Calculated properties

With r2SCAN+rVV10, we obtain for ThSbSe (P4/nmm) a modulus of rigidity of 41 GPa and an E of 107 GPa. Calculations on the Hf2Ni3Si4(101) surface (Cmce) with the study of adsorption in HSE06 (starting from r2SCAN's structures) yield a H adsorption energy (HSE06) of -0.85 eV, a HSE06 adsorption energy of CO of -1.564 eV and a HSE06 adsorption energy of H relative to that of CO of 0.72 eV.